Simulation summary

compound & functional & result \\
\hline
adsorbed HCN species on the N-terminated (10-11) facet of ε-phase TaN & rev-vdW-DF2 & shortest bond from adsorbate C to surface Ta 2.17 Å; shortest bond from adsorbate N to surface Ta 2.11 Å; C-H bond length within the adsorbate 1.11 Å; C-N bond length within the adsorbate 1.40 Å \\
CH2CN adsorbed on Si-terminated TaSi2(10-12) & rev-vdW-DF2 & shortest bond from adsorbate C to surface Ta 2.52 Å; shortest bond from adsorbate C to surface Si 1.94 Å; shortest bond from adsorbate N to surface Si 1.79 Å; shortest bond from adsorbate N to surface Ta 2.15 Å; C-H bond length within the adsorbate 1.09 Å; C-C bond length within the adsorbate 1.40 Å \\